amorphous InGaZnO4 (cooled at 270 K/ps), O atom (bonded to 3 In and 1 Zn; 3.25 Å from the defect) at an O vacancy (charge +2; the missing O was bonded to 1 In, 1 Ga and 1 Zn; nearest metals Ga at 1.7 Å, Zn at 2.4 Å, In at 2.9 Å, Zn at 3.1 Å and In at 3.6 Å) by r2SCAN meta-GGA (remark: not checked against measurements; a learned potential made the glass; the structure isn't a minimum in HSE06; without the cell's charged background, about 0.2 eV higher per unit of positive charge; with the core hole its sign may differ) -> initial-state ΔBE(O 1s) vs. the O mean in the defect-free film 0.66 eV, defect-induced initial-state shift in the O 1s binding energy of the same atom 0.01 eV
amorphous In-Ga-Zn oxide (In:Ga:Zn = 10:1:1), O atom (neighbours Zn at 1.99 Å (which has 5 O), In at 2.00 Å (5 O), In at 2.05 Å (5 O)), defect-free, quenched sample 2 by r2SCAN meta-GGA (remark: not checked against measurements; a learned potential made the glass) -> initial-state ΔBE(O 1s) vs. the O mean in the defect-free film -0.29 eV
amorphous 5:1:6 indium-gallium-zinc oxide, O atom (bonded to 2 In and 1 Zn; 2.52 Å from the defect) at an O vacancy (charge 0; the missing O was bonded to 3 In; nearest metals In at 1.3 Å, In at 2.2 Å, In at 3.0 Å, Zn at 3.3 Å and In at 3.3 Å) by r2SCAN meta-GGA (remark: not checked against measurements; a learned potential made the glass; includes a lasting rearrangement of the glass; with the core hole its sign may differ) -> initial-state ΔBE(O 1s) vs. the O mean in the defect-free film -0.23 eV, defect-induced initial-state shift in the O 1s binding energy of the same atom 0.24 eV
amorphous 2:2:1 indium-gallium-zinc oxide, O atom (bonded to 3 In; 2.36 Å from the defect) at interstitial H (charge -1; as a hydroxyl; nearest metals In at 2.6 Å, In at 2.6 Å, In at 2.8 Å, Zn at 3.1 Å and In at 3.2 Å) by r2SCAN meta-GGA (remark: not checked against measurements; a learned potential made the glass; metals trap two of the electrons, and in HSE06 such forms are almost never as stable as charge +1; includes a lasting rearrangement of the glass; without the cell's charged background, about 0.2 eV higher per unit of positive charge; with the core hole its sign may differ) -> initial-state ΔBE(O 1s) vs. the O mean in the defect-free film -0.60 eV, defect-induced initial-state shift in the O 1s binding energy of the same atom -0.37 eV
amorphous In-Zn oxide (In:Zn = 1:5), O atom (bonded to 4 Zn; 3.21 Å from the defect) at an O vacancy (charge 0; the missing O was bonded to 1 In and 3 Zn; nearest metals Zn at 1.6 Å, Zn at 1.7 Å, In at 2.2 Å, Zn at 2.6 Å and Zn at 3.1 Å) by r2SCAN meta-GGA (remark: not checked against measurements; a learned potential made the glass; with the core hole its sign may differ) -> initial-state ΔBE(O 1s) vs. the O mean in the defect-free film -0.51 eV, defect-induced initial-state shift in the O 1s binding energy of the same atom -0.11 eV
amorphous In-Zn oxide (In:Zn = 1:3), O atom (bonded to 1 In and 3 Zn; 3.16 Å from the defect) at an O vacancy (charge 0; the missing O was bonded to 1 In and 3 Zn; nearest metals Zn at 1.8 Å, Zn at 1.8 Å, Zn at 1.8 Å, In at 2.2 Å and Zn at 3.1 Å) by r2SCAN meta-GGA (remark: not checked against measurements; a learned potential made the glass; includes a lasting rearrangement of the glass; with the core hole its sign may differ) -> initial-state ΔBE(O 1s) vs. the O mean in the defect-free film 0.12 eV, defect-induced initial-state shift in the O 1s binding energy of the same atom -0.03 eV
amorphous 3:1:2 indium-gallium-zinc oxide, O atom (bonded to 2 In and 2 Zn; 3.04 Å from the defect) at interstitial H (charge -1; as H on metal; nearest metals In at 1.8 Å, Zn at 1.8 Å, In at 2.8 Å, Zn at 2.8 Å and Zn at 3.0 Å) by r2SCAN meta-GGA (remark: not checked against measurements; a learned potential made the glass; usually not the lowest form at this charge; includes a lasting rearrangement of the glass; without the cell's charged background, about 0.2 eV higher per unit of positive charge; with the core hole its sign may differ) -> initial-state ΔBE(O 1s) vs. the O mean in the defect-free film -0.19 eV, defect-induced initial-state shift in the O 1s binding energy of the same atom -0.13 eV
amorphous 4:2:3 indium-gallium-zinc oxide, O atom (bonded to 2 In and 2 Zn; 3.01 Å from the defect) at an O vacancy (charge 0; the missing O was bonded to 2 In and 1 Ga; nearest metals Ga at 1.6 Å, In at 1.8 Å, In at 1.9 Å, In at 3.1 Å and Ga at 3.3 Å) by r2SCAN meta-GGA (remark: not checked against measurements; a learned potential made the glass; with the core hole its sign may differ) -> initial-state ΔBE(O 1s) vs. the O mean in the defect-free film -0.07 eV, defect-induced initial-state shift in the O 1s binding energy of the same atom 0.08 eV
a-Ga-Zn-O (cation ratio Ga:Zn = 5:1), O vacancy holding one H (charge +1) by r2SCAN meta-GGA (remark: not checked against measurements; a learned potential made the glass; without the cell's charged background, about 0.2 eV higher per unit of positive charge; with the core hole its sign may differ; some sites include a lasting rearrangement of the glass) -> initial-state ΔE$_B$(O 1s) (mean for the defect's O neighbors within 4 Å, referenced to the same atoms in the defect-free cell, averaged over 6 sites) 0.10 eV, minimum over 6 defect sites of the mean initial-state O 1s core-level binding-energy shift of O atoms within 4 Å of the defect, relative to the same atoms without the defect -0.04 eV, maximum over 6 defect sites of the mean initial-state O 1s core-level binding-energy shift of O atoms within 4 Å of the defect, relative to the same atoms without the defect 0.21 eV
amorphous 1:3:6 indium-gallium-zinc oxide, O atom (bonded to 1 In, 2 Ga and 1 Zn; 3.15 Å from the defect) at an O vacancy (charge 0; the missing O was bonded to 1 Ga and 3 Zn; nearest metals Zn at 1.4 Å, Zn at 1.6 Å, Zn at 2.0 Å, Ga at 2.5 Å and Zn at 2.9 Å) by r2SCAN meta-GGA (remark: not checked against measurements; a learned potential made the glass; with the core hole its sign may differ) -> initial-state ΔBE(O 1s) vs. the O mean in the defect-free film 0.27 eV, defect-induced initial-state shift in the O 1s binding energy of the same atom 0.34 eV
amorphous 1:1:2 indium-gallium-zinc oxide, O atom (bonded to 2 In and 1 Ga; 2.47 Å from the defect) at an O vacancy (charge 0; the missing O was bonded to 1 In and 2 Ga; nearest metals Ga at 1.5 Å, Ga at 1.6 Å, In at 2.3 Å, Zn at 3.1 Å and Ga at 3.4 Å) by r2SCAN meta-GGA (remark: not checked against measurements; a learned potential made the glass; with the core hole its sign may differ) -> initial-state ΔBE(O 1s) vs. the O mean in the defect-free film -0.20 eV, defect-induced initial-state shift in the O 1s binding energy of the same atom 0.19 eV
amorphous 2:1:1 indium-gallium-zinc oxide, O atom (bonded to 2 In and 1 Zn; to 2 In and 2 Zn without the defect; 1.66 Å from the defect) at interstitial H (charge +1; as a hydroxyl; nearest metals Zn at 2.3 Å, Ga at 2.4 Å, Zn at 2.9 Å, Zn at 3.0 Å and In at 3.0 Å) by r2SCAN meta-GGA (remark: not checked against measurements; a learned potential made the glass; the structure isn't a minimum in HSE06; without the cell's charged background, about 0.2 eV higher per unit of positive charge; with the core hole its sign may differ) -> initial-state ΔBE(O 1s) vs. the O mean in the defect-free film -0.29 eV, defect-induced initial-state shift in the O 1s binding energy of the same atom 0.16 eV
amorphous 2:1:3 indium-gallium-zinc oxide, O atom (neighbours Ga at 1.90 Å (which has 5 O), Zn at 1.99 Å (4 O), Zn at 2.03 Å (4 O), In at 2.61 Å (6 O)), defect-free, melt-quenched sample 1 by r2SCAN meta-GGA (remark: not checked against measurements; a learned potential made the glass) -> initial-state ΔBE(O 1s) vs. the O mean in the defect-free film 0.13 eV
amorphous 4:1:1 indium-gallium-zinc oxide, O atom (bonded to 3 In and 1 Ga; 3.89 Å from the defect) at interstitial H (charge -1; as a hydroxyl; nearest metals Zn at 2.3 Å, In at 2.5 Å, In at 2.6 Å, In at 2.6 Å and In at 2.8 Å) by r2SCAN meta-GGA (remark: not checked against measurements; a learned potential made the glass; it may ionize in a larger cell; metals trap two of the electrons, and in HSE06 such forms are almost never as stable as charge +1; without the cell's charged background, about 0.2 eV higher per unit of positive charge; with the core hole its sign may differ) -> initial-state ΔBE(O 1s) vs. the O mean in the defect-free film 0.25 eV, defect-induced initial-state shift in the O 1s binding energy of the same atom -0.40 eV
amorphous Ga2O3, O atom (bonded to 4 Ga; 2.95 Å from the defect) at an O vacancy holding one H (charge +1; as H on metal; the missing O was bonded to 3 Ga; nearest metals Ga at 1.7 Å, Ga at 1.9 Å, Ga at 2.5 Å, Ga at 3.1 Å and Ga at 3.5 Å) by r2SCAN meta-GGA (remark: not checked against measurements; a learned potential made the glass; without the cell's charged background, about 0.2 eV higher per unit of positive charge; with the core hole its sign may differ) -> initial-state ΔBE(O 1s) vs. the O mean in the defect-free film 0.90 eV, defect-induced initial-state shift in the O 1s binding energy of the same atom 0.30 eV
a-In-Zn-O (cation ratio In:Zn = 1:1), O atom (bonded to 3 In and 1 Zn; 2.73 Å from the defect) at an O vacancy holding one H (charge -1; as H on metal; the missing O was bonded to 4 In; nearest metals In at 1.9 Å, In at 2.1 Å, In at 2.3 Å, In at 2.6 Å and Zn at 3.1 Å) by r2SCAN meta-GGA (remark: not checked against measurements; a learned potential made the glass; it may ionize in a larger cell; metals trap two of the electrons, and in HSE06 such forms are almost never as stable as charge +1; without the cell's charged background, about 0.2 eV higher per unit of positive charge; with the core hole its sign may differ) -> initial-state ΔBE(O 1s) vs. the O mean in the defect-free film -0.12 eV, defect-induced initial-state shift in the O 1s binding energy of the same atom -0.41 eV
amorphous 2:3:1 indium-gallium-zinc oxide, O atom (neighbours Ga at 1.87 Å (which has 4 O), Ga at 1.96 Å (4 O), In at 2.18 Å (5 O); 2.03 Å from the defect) at an O vacancy holding one H (charge +1; as H on metal; the missing O was bonded to 1 In, 2 Ga and 1 Zn; nearest metals Ga at 2.0 Å, Ga at 2.2 Å, Zn at 2.2 Å, In at 2.6 Å and Ga at 2.9 Å) by r2SCAN meta-GGA (remark: not checked against measurements; a learned potential made the glass; includes a lasting rearrangement of the glass; without the cell's charged background, about 0.2 eV higher per unit of positive charge; with the core hole its sign may differ) -> initial-state ΔBE(O 1s) vs. the O mean in the defect-free film 0.78 eV, defect-induced initial-state shift in the O 1s binding energy of the same atom 1.04 eV
amorphous 1:3:2 indium-gallium-zinc oxide, O atom (bonded to 1 In and 2 Ga; 3.07 Å from the defect) at interstitial H (charge +1; as a hydroxyl; nearest metals Ga at 2.4 Å, In at 2.7 Å, In at 2.7 Å, Ga at 3.0 Å and Zn at 3.3 Å) by r2SCAN meta-GGA (remark: not checked against measurements; a learned potential made the glass; without the cell's charged background, about 0.2 eV higher per unit of positive charge; with the core hole its sign may differ) -> initial-state ΔBE(O 1s) vs. the O mean in the defect-free film 0.09 eV, defect-induced initial-state shift in the O 1s binding energy of the same atom 0.05 eV
a-Ga-Zn-O (cation ratio Ga:Zn = 1:2), O atom (bonded to 2 Ga and 2 Zn; 2.89 Å from the defect) at interstitial H (charge -1; as H on metal; nearest metals Ga at 1.6 Å, Zn at 1.8 Å, Zn at 2.8 Å, Ga at 2.9 Å and Ga at 2.9 Å) by r2SCAN meta-GGA (remark: not checked against measurements; a learned potential made the glass; usually not the lowest form at this charge; without the cell's charged background, about 0.2 eV higher per unit of positive charge; with the core hole its sign may differ) -> initial-state ΔBE(O 1s) vs. the O mean in the defect-free film 0.13 eV, defect-induced initial-state shift in the O 1s binding energy of the same atom 0.11 eV